formula	symmetry	functional	result
ScOF (scandium oxide fluoride)	P2₁/c	r²SCAN	rms displacement at 298 K (F, a) 0.088 Å; rms displacement at 298 K (F, b) 0.102 Å; rms displacement at 298 K (F, c) 0.105 Å
FeHfO₆Sb	P4₂nm	r2SCAN+U	rms displacement at 298 K (O, c) 0.066 Å; rms displacement at 298 K (O, perpendicular to c) 0.077 Å
Sr2MnWO6	P21/c	r2SCAN+U	rms displacement at 298 K (Sr, a) 0.088 Å; rms displacement at 298 K (Sr, b) 0.093 Å; rms displacement at 298 K (Sr, c) 0.089 Å; rms displacement at 298 K (Mn, a) 0.074 Å; rms displacement at 298 K (Mn, b) 0.074 Å; rms displacement at 298 K (Mn, c) 0.076 Å
Li2TaO3	C2/m	r²SCAN	rms displacement at 298 K (Li, a) 0.166 Å; rms displacement at 298 K (Li, b) 0.127 Å; rms displacement at 298 K (Li, c) 0.157 Å; rms displacement at 298 K (Ta, a) 0.056 Å; rms displacement at 298 K (Ta, b) 0.056 Å; rms displacement at 298 K (Ta, c) 0.068 Å
Pb(IO₃)₂ (lead diiodate)	Pbcn	r2SCAN+rVV10	rms displacement at 298 K (Pb, a) 0.120 Å; rms displacement at 298 K (Pb, b) 0.104 Å; rms displacement at 298 K (Pb, c) 0.116 Å; rms displacement at 298 K (I, a) 0.085 Å; rms displacement at 298 K (I, b) 0.086 Å; rms displacement at 298 K (I, c) 0.089 Å
Cu3(OH)2F4	P21/c	r²SCAN	rms displacement at 298 K (H, a) 0.157 Å; rms displacement at 298 K (H, b) 0.117 Å; rms displacement at 298 K (H, c) 0.159 Å; rms displacement at 298 K (F, a) 0.121 Å; rms displacement at 298 K (F, b) 0.123 Å; rms displacement at 298 K (F, c) 0.100 Å
PuPO₄ (plutonium(III) orthophosphate)	P2₁/c	r²SCAN	rms displacement at 298 K (Pu, a) 0.068 Å; rms displacement at 298 K (Pu, b) 0.067 Å; rms displacement at 298 K (Pu, c) 0.068 Å; rms displacement at 298 K (P, a) 0.062 Å; rms displacement at 298 K (P, b) 0.066 Å; rms displacement at 298 K (P, c) 0.065 Å
CrSbO₄ (chromium antimonate)	Cmmm	r2SCAN+U	rms displacement at 298 K (O, a) 0.072 Å; rms displacement at 298 K (O, b) 0.075 Å; rms displacement at 298 K (O, c) 0.059 Å
CoSSn	P2₁/c	r²SCAN	rms displacement at 298 K (Co, a) 0.061 Å; rms displacement at 298 K (Co, b) 0.061 Å; rms displacement at 298 K (Co, c) 0.061 Å; rms displacement at 298 K (Sn, a) 0.070 Å; rms displacement at 298 K (Sn, b) 0.068 Å; rms displacement at 298 K (Sn, c) 0.070 Å
B₂FeGeO₆	P1̄	r2SCAN+U	rms displacement at 298 K (Fe, a) 0.069 Å; rms displacement at 298 K (Fe, b) 0.070 Å; rms displacement at 298 K (Fe, c) 0.069 Å; rms displacement at 298 K (Ge, a) 0.053 Å; rms displacement at 298 K (Ge, b) 0.053 Å; rms displacement at 298 K (Ge, c) 0.059 Å
AlBCsHO₉P₂	P2₁/c	r²SCAN	rms displacement at 298 K (H, a) 0.142 Å; rms displacement at 298 K (H, b) 0.215 Å; rms displacement at 298 K (H, c) 0.148 Å; rms displacement at 298 K (B, a) 0.073 Å; rms displacement at 298 K (B, b) 0.073 Å; rms displacement at 298 K (B, c) 0.083 Å
O₁₂P₃TlZr₂	R3̄c	r²SCAN	rms displacement at 298 K (O, c) 0.113 Å; rms displacement at 298 K (O, perpendicular to c) 0.119 Å
HfNa₂O₇Si₂	P1̄	r²SCAN	rms displacement at 298 K (Na, a) 0.138 Å; rms displacement at 298 K (Na, b) 0.132 Å; rms displacement at 298 K (Na, c) 0.127 Å; rms displacement at 298 K (Hf, a) 0.062 Å; rms displacement at 298 K (Hf, b) 0.065 Å; rms displacement at 298 K (Hf, c) 0.065 Å
CuAl3As2Se2	P-4m2	r²SCAN	rms displacement at 298 K (Se, c) 0.093 Å; rms displacement at 298 K (Se, perpendicular to c) 0.095 Å
K2LiInBi2	Ibam	r2SCAN+rVV10	rms displacement at 298 K (K, a) 0.149 Å; rms displacement at 298 K (K, b) 0.166 Å; rms displacement at 298 K (K, c) 0.166 Å; rms displacement at 298 K (Li, a) 0.164 Å; rms displacement at 298 K (Li, b) 0.169 Å; rms displacement at 298 K (Li, c) 0.169 Å
CrSbSe₃ (chromium antimony triselenide)	Pnma	r2SCAN+rVV10	rms displacement at 298 K (Cr, a) 0.094 Å; rms displacement at 298 K (Cr, b) 0.080 Å; rms displacement at 298 K (Cr, c) 0.093 Å; rms displacement at 298 K (Sb, a) 0.122 Å; rms displacement at 298 K (Sb, b) 0.101 Å; rms displacement at 298 K (Sb, c) 0.153 Å
K₂MoO₂S₂ (potassium dioxodithiomolybdate)	C2/c	r2SCAN+rVV10	rms displacement at 298 K (K, a) 0.163 Å; rms displacement at 298 K (K, b) 0.147 Å; rms displacement at 298 K (K, c) 0.161 Å; rms displacement at 298 K (Mo, a) 0.136 Å; rms displacement at 298 K (Mo, b) 0.114 Å; rms displacement at 298 K (Mo, c) 0.134 Å
Al₂Ba₃N₄	Pnna	r²SCAN	rms displacement at 298 K (N, a) 0.106 Å; rms displacement at 298 K (N, b) 0.083 Å; rms displacement at 298 K (N, c) 0.103 Å
wurtzite beryllium selenide	-	r²SCAN	rms displacement at 298 K (Be, c) 0.090 Å; rms displacement at 298 K (Be, perpendicular to c) 0.090 Å; rms displacement at 298 K (Se, c) 0.072 Å; rms displacement at 298 K (Se, perpendicular to c) 0.075 Å
CrH₂ (chromium(II) hydride)	I4/mmm	r²SCAN	rms displacement at 298 K (Cr, c) 0.074 Å; rms displacement at 298 K (Cr, perpendicular to c) 0.076 Å; rms displacement at 298 K (H, c) 0.139 Å; rms displacement at 298 K (H, perpendicular to c) 0.138 Å
ordered Sr₀.₅Ca₀.₅TiN₂	P4mm	r²SCAN	rms displacement at 298 K (Sr, c) 0.074 Å; rms displacement at 298 K (Sr, perpendicular to c) 0.082 Å; rms displacement at 298 K (Ca, c) 0.081 Å; rms displacement at 298 K (Ca, perpendicular to c) 0.112 Å; rms displacement at 298 K (Ti, c) 0.059 Å; rms displacement at 298 K (Ti, perpendicular to c) 0.062 Å
wurtzite-derived beryllium silicon nitride	-	r²SCAN	rms displacement at 298 K (Be, a) 0.065 Å; rms displacement at 298 K (Be, b) 0.064 Å; rms displacement at 298 K (Be, c) 0.065 Å; rms displacement at 298 K (Si, a) 0.047 Å; rms displacement at 298 K (Si, b) 0.047 Å; rms displacement at 298 K (Si, c) 0.048 Å
CrO₆RuSn	P4₂nm	r2SCAN+U	rms displacement at 298 K (Cr, c) 0.050 Å; rms displacement at 298 K (Cr, perpendicular to c) 0.056 Å; rms displacement at 298 K (Sn, c) 0.048 Å; rms displacement at 298 K (Sn, perpendicular to c) 0.057 Å; rms displacement at 298 K (Ru, c) 0.045 Å; rms displacement at 298 K (Ru, perpendicular to c) 0.051 Å
ThTc2	P63/mmc	r²SCAN	rms displacement at 298 K (Th, c) 0.091 Å; rms displacement at 298 K (Th, perpendicular to c) 0.097 Å; rms displacement at 298 K (Tc, c) 0.080 Å; rms displacement at 298 K (Tc, perpendicular to c) 0.102 Å